{"compound": "Pt", "space_group": "Fm3̄m", "system": "Oᵢ center, most stable site, O next to 4 Pt", "method": "r2SCAN meta-GGA", "remark": "run without spin, though r2SCAN would give the crystal moments", "energy quantum of the softest of the three localised oxygen vibrations with the host held fixed [meV]": 65, "energy quantum of the second-highest of the three localised oxygen vibrations with the host held fixed [meV]": 65, "highest O vibrational frequency ħω in the rigid-lattice approximation [meV]": 65}
{"compound": "TiSi₂", "space_group": "Fddd", "system": "Oᵢ center, most stable site, O next to 2 Si and 1 Ti", "method": "r2SCAN meta-GGA", "energy quantum of the softest of the three localised oxygen vibrations with the host held fixed [meV]": 30, "energy quantum of the second-highest of the three localised oxygen vibrations with the host held fixed [meV]": 65, "highest O vibrational frequency ħω in the rigid-lattice approximation [meV]": 75}
{"compound": "Al₃Ru₂", "space_group": "I4/mmm", "system": "O diffusing interstitially, at the highest saddle for diffusion in three dimensions, O next to 3 Al and 2 Ru", "method": "r2SCAN meta-GGA", "lower vibrational energy ħω of O perpendicular to the migration path (host atoms fixed) [meV]": 67, "higher vibrational energy ħω of O perpendicular to the migration path (host atoms fixed) [meV]": 90}
{"compound": "Ni₃Si", "space_group": "Pm3̄m", "system": "O trapped at a vacancy of Si, O next to 4 Ni", "method": "r2SCAN meta-GGA", "energy quantum of the softest of the three localised oxygen vibrations with the host held fixed [meV]": 41, "energy quantum of the second-highest of the three localised oxygen vibrations with the host held fixed [meV]": 46, "highest O vibrational frequency ħω in the rigid-lattice approximation [meV]": 46}
{"compound": "Ni3Al", "space_group": "Pm-3m", "system": "interstitial O, most stable site, O next to 4 Ni and 2 Al", "method": "r2SCAN meta-GGA", "remark": "run without spin, though r2SCAN would give the crystal moments", "energy quantum of the softest of the three localised oxygen vibrations with the host held fixed [meV]": 48, "energy quantum of the second-highest of the three localised oxygen vibrations with the host held fixed [meV]": 58, "highest O vibrational frequency ħω in the rigid-lattice approximation [meV]": 58}
{"compound": "Pd₂Si", "space_group": "P6̄2m", "system": "Oᵢ center, most stable site, O next to 2 Si, host Si displaced off the lattice sites", "method": "r2SCAN meta-GGA", "energy quantum of the softest of the three localised oxygen vibrations with the host held fixed [meV]": 21, "energy quantum of the second-highest of the three localised oxygen vibrations with the host held fixed [meV]": 23, "highest O vibrational frequency ħω in the rigid-lattice approximation [meV]": 90}
{"compound": "Ti₂N", "space_group": "P4₂/mnm", "system": "O diffusing interstitially, at the highest saddle for diffusion along [001], O next to 4 Ti", "method": "r2SCAN meta-GGA", "lower vibrational energy ħω of O perpendicular to the migration path (host atoms fixed) [meV]": 66, "higher vibrational energy ħω of O perpendicular to the migration path (host atoms fixed) [meV]": 66}
{"compound": "Mo₃Si", "space_group": "Pm3̄n", "system": "O trapped at a vacancy of Si, O next to 4 Mo, one Mo atom moved from its own site to a site of Si", "method": "r2SCAN meta-GGA", "energy quantum of the softest of the three localised oxygen vibrations with the host held fixed [meV]": 51, "energy quantum of the second-highest of the three localised oxygen vibrations with the host held fixed [meV]": 60, "highest O vibrational frequency ħω in the rigid-lattice approximation [meV]": 69}